Calculated properties

Q: What does HSE06 give for the (210) surface of perovskite KNiF3 (Pm-3m) (ending in NiF2 over KF, from the bulk band edges)?
A: The IP is 7.59 eV.

Q: What does r2SCAN give for the (101) surface plane of tetragonal CrFe2Rh (I4/mmm, No. 139) (Cr termination above Fe and, on the other side, Fe termination above Rh)?
A: The surface energy averaged over both terminations is 2.27 J/m2 and the mean direction-averaged surface stress (tensile positive) is 1.5 N/m.

Q: What does r2SCAN+rVV10 give for a disordered solid solution of Cu2CdGeTe2.5Se1.5 (I-42m, No. 121)?
A: The volume is 26.1 Å3/atom.

Task: estimate the r2SCAN with HSE06 band edges result for a Tb-on-Sr substitution in rhombohedral Ba6SrZr(BO3)6 (R-3, No. 148) (remark: further charges may be stable; 4f levels left out).
Answer: (+1/0) CTL above the VBM 4.50 eV and (+1/0) CTL below the CBM 1.38 eV

Task: estimate the r2SCAN result for the (001) surface plane of monoclinic Gd2Re3B6 (C2/c, No. 15) (Re termination above Gd).
Answer: work function Φ 3.74 eV

Task: estimate the HSE06 result for H at an interstitial site in orthorhombic Bi3GaS6 (Cmc21, No. 36).
Answer: (+1/-1) CTL above the VBM 1.71 eV and (+1/-1) CTL below the CBM 0.43 eV

Q: What does r2SCAN give for a defect pair of an Y-on-Al substitution and a vacant O site in sapphire (aluminum(III) oxide) (remark: a lower state of Y_Al–v_O(+3) may be missing)?
A: The (+3/+2) CTL above the VBM is -0.40 eV.

Task: estimate the HSE06 result for an Al-on-Mg substitution in orthorhombic CaMgGe (Pnma, No. 62) (remark: further charges may be stable).
Answer: (+1/0) CTL above the VBM 0.28 eV and (+1/0) CTL below the CBM 0.01 eV